1. monoclinic Dy₉S₈F₁₁ in C2/m: r²SCAN+rVV10 with independent particles and HSE06's gap, at 589 nm (remark: 4f levels left out) birefringence Δn at 589 nm for a photon energy below the direct gap 0.233, refractive index at 589 nm (for photon energies below the direct gap) 2.36